DFT results

r²SCAN predicts that Zr on Hf's site next to interstitial Cu in monoclinic HfO2 [P21/c] (charge +3) (remark: such values missed their lab check) has an initial-state O 1s core-level shift ΔEB with respect to the perfect crystal for the atom at 0.9 Å from the defect centre of 1.98 eV, an initial-state O 1s core-level shift ΔEB with respect to the perfect crystal for the atom at 2.1 Å from the defect centre of 0.59 eV, an initial-state O 1s core-level shift ΔEB with respect to the perfect crystal for the atom at 2.2 Å from the defect centre of 2.04 eV, an initial-state O 1s core-level shift ΔEB with respect to the perfect crystal for the atom at 2.3 Å from the defect centre of 0.74 eV, an initial-state O 1s core-level shift ΔEB with respect to the perfect crystal for the atom at 2.4 Å from the defect centre of 0.68 eV and an initial-state O 1s core-level shift ΔEB with respect to the perfect crystal for the atom at 3.0 Å from the defect centre of 2.02 eV.
r²SCAN gives the Sc(Hf)–H(i) center in ordered Hf0.5Zr0.5O2 [Pc] (ferroelectric orthorhombic phase with alternating (001) planes of Hf and Zr, q = 0) (remark: such values missed their lab check) an initial-state O 1s core-level shift ΔEB with respect to the perfect crystal for the atom at 1.2 Å from the defect centre of 1.40 eV, an initial-state O 1s core-level shift ΔEB with respect to the perfect crystal for the atom at 1.8 Å from the defect centre of -0.14 eV, an initial-state O 1s core-level shift ΔEB with respect to the perfect crystal for the atom at 2.0 Å from the defect centre of -0.17 eV, an initial-state O 1s core-level shift (CLS) in binding energy vs. pristine bulk, mean over 2 atoms 2.8 Å from the defect centre of -0.14 eV, an initial-state O 1s core-level shift ΔEB with respect to the perfect crystal for the atom at 2.9 Å from the defect centre of -0.19 eV and an initial-state O 1s core-level shift ΔEB with respect to the perfect crystal for the atom at 3.0 Å from the defect centre of 0.11 eV.